Q: What does DFT (LDA) give for Pb6Se5 (space group C2/m)?
A: The density of states within about 0.4 eV of the Fermi level is 0.239 states/eV per atom.